Simulation summary

Formula  Symmetry  Method  Reflectance at a wavelength of 450 nm [%]  Reflectance at a wavelength of 550 nm [%]  Reflectance at a wavelength of 633 nm [%]  Reflectance at a wavelength of 650 nm [%]
NiFe2  P-3m1, trigonal  r2SCAN  57  57  62  63
Al3Zn3Ag2  C2/m, monoclinic  r2SCAN  80  75  75  75
BaTe3  Pmma  r2SCAN+rVV10  36  37  39  41
PdRhLaGe2  P4/nmm, tetragonal  r2SCAN  39  41  54  56
hexagonal close-packed Na  -  r2SCAN  95  96  96  96
SnZn2Y2  Cmmm, orthorhombic  r2SCAN  48  50  53  53
Bi4CuNiLa2  P-4m2, tetragonal  r2SCAN+rVV10  45  51  48  48
V3W3Sn2  R32  r2SCAN  58  58  61  61